{"compound": "P42/nmc-phase HfO2 (tetragonal)", "system": "epitaxially strained to the (011) plane of the polar phase at +3% biaxial strain, in its own lowest-energy orientation", "method": "r²SCAN", "remark": "not checked against measurements; the tetragonal cell is distorted, and is tetragonal only on average", "pseudocubic lattice parameter, shortest axis [angstrom]": 5.048, "intermediate pseudocubic lattice constant [angstrom]": 5.048, "largest pseudocubic lattice parameter [angstrom]": 5.404}